Computed values

## Al2AsP (11-20) surface [P3m1, no. 156], 9.8 Å film
DFT-PBEsol results
surface energy γ: 0.80 J/m2

## Li2NbBiO6 [R-3]
MACE-MPA-0+D3(BJ) (machine-learned potential) results
Hill shear modulus: 69.18 GPa
VRH-averaged elastic modulus E: 175.6 GPa
elastic stiffness coefficient c11: 219.3 GPa
elastic stiffness coefficient c12: 69.95 GPa
elastic stiffness coefficient c13: 91.09 GPa
elastic stiffness coefficient c33: 196.7 GPa

## CdSSeZn [R3m, no. 160], neutral Cd vacancy (V_Cd), 28-atom cell, from the pure elements
PET-OMat-S (machine-learned potential) results
defect formation enthalpy ΔH_f: 3.71 eV

## O4RuTi (010) surface [Cmmm, no. 65], 10.0 Å film
revPBE results
remark: doubtful: it includes the strain energy of another functional's geometry
surface energy γ: 0.48 J/m2

## zirconium, (10-10)-cut slab, about 11 Å thick, with Ti for the outermost Zr
DFT-PBE results
magnetic moment per atom: 0.34 μB per atom

## Zr2Ag [I4/mmm], (001) surface, 6.0 Å film
DFT (r2SCAN) results
computed energy band gap: 0.00 eV

## GeSiW [I4mm, no. 107], In replacing Ge (In_Ge), 1 in 9
vdW-DF-C09 results
DOS near E_F (about ±0.4 eV): 0.217 states/eV per atom

## InW3 [Fm-3m, no. 225]
PET-OMat-S (machine-learned potential) results
Hill shear modulus: 37.02 GPa
VRH-averaged elastic modulus E: 105.3 GPa
maximum zone-centre phonon frequency ω_max of the modelled cell: 197.8 cm^-1
Hill-averaged Poisson ratio: 0.422

## GaInN2 [P3m1, no. 156], neutral N vacancy (V_N) (next to 3 Ga and 1 In), 36-atom cell, from the pure elements
DFT-PBE results
remark: doubtful: it includes the strain energy of another functional's geometry
defect formation enthalpy ΔH_f: 2.63 eV

## Ca2PtZn [Amm2, no. 38]
DFT-PBEsol results
DOS near E_F (about ±0.2 eV): 0.564 states/eV per atom
⟨v_F⟩: 4.876 10⁵ m/s

## Ga2PAs [P3m1], (11-20) surface, 3.9 Å film
DFT-PBEsol results
mean nearest-neighbour (NN) spacing: 2.315 Å
film thickness measured between the outermost atomic centers: 2.549 Å
shortest interatomic contact: 2.285 Å

## WMo [Cmmm], (010) surface, 4.5 Å film
DFT-PBE results
remark: doubtful
DOS near E_F (about ±0.2 eV): 1.202 states/eV per atom

## HfTaSe2Te2 [Pm], sheet, 1 layer
rev-vdW-DF2 results
DOS near E_F (about ±0.2 eV): 0.507 states/eV per atom

## I2InTl, 2D sheet
DFT (r2SCAN) results
remark: doubtful
ionization potential (IP): 5.13 eV

## CN2Ti3 [C2/m, no. 12], neutral Ti vacancy (V_Ti) (site 1 of 4), 36-atom cell
DFT-PBEsol results
DOS near E_F (about ±0.4 eV): 0.280 states/eV per atom

## CaCdSn [P31m, no. 157], neutral Sn vacancy (V_Sn) (next to 3 Ca and 6 Cd), 27-atom cell, from the pure elements
PET-MAD-S 1.6 (machine-learned potential) results
defect formation enthalpy ΔH_f: 1.60 eV

## gamma-gallium monoselenide, neutral Ga vacancy (V_Ga) (site 1 of 2), under +2% of biaxial strain in the (0001) plane, 28-atom cell, Se-rich
r²SCAN+rVV10 results
remark: doubtful: it includes the strain energy of another functional's geometry
defect formation enthalpy ΔH_f: 1.52 eV

## AlB2GaN4 [Cm, no. 8]
PBE+D3(BJ) results
m_h* (harmonic average over directions): 0.689 m0

## BP [R-3m], (11-20) surface, 4.8 Å film
DFT-PBEsol results
workfunction: 5.46 eV

## SeTeW [P-3m1, no. 164]
HSE06@PBE results
computed energy band gap: 1.06 eV

## boron nitride, neutral N vacancy (V_N) in a sheet, under +1.6% of biaxial strain in its plane, 32-atom cell
DFT-PBEsol results
net spin magnetic moment per cell: 1 Bohr magnetons
largest atomic spin magnetic moment: 0.047 Bohr magnetons

## tetragonal bismuth(III) oxybromide, 2D sheet, 1 layer
DFT (r2SCAN) results
computed energy band gap: 2.87 eV
observed: bulk BiOBr (matlockite (PbFCl type), P4/nmm): band gap = 2.8 eV (approximate)

## CdMgSTe (11-20) surface [P3m1, no. 156], 4.3 Å film
DFT-PBEsol results
surface energy γ: 0.27 J/m2

## CaGaPt (010) surface [Pnma, no. 62], 8.8 Å film
r²SCAN+rVV10+SOC results
workfunction: 3.65 eV